First-principles data

Crystal	Case	Theory	Remark	C_Q(¹¹⁵In) [MHz]
amorphous ternary oxide containing indium and zinc in a mole ratio of 5 to 1	In atom (bonded to 5 O; 3.44 Å from the defect) at an O vacancy (charge +2; the missing O was bonded to 3 In; nearest metals In at 2.5 Å, In at 2.6 Å, In at 2.6 Å, In at 3.4 Å and In at 3.4 Å)	HSE06 on r²SCAN geometries	such values missed their lab check, which had only other elements; a learned potential made the glass	-306